1. Co<sub>3</sub>Nb [Fmmm]: PBEsol+SOC density of states within about 0.4 eV of the Fermi level 1.239 states/eV per atom, largest spin moment on one atom 0.909 μB, largest orbital moment on one atom, in size 0.045 μB
2. BaAu2O4 [I41/a], +2.4% uniaxial strain along [001]: r2SCAN+D3(BJ)-ATM static permittivity 10.2